Simulation summary

When CrHI (P6$_{3}$/mmc) (cell parameters taken from VHI) is calculated with BLYP, the magnetic moment per atom is 1.33 μB/atom.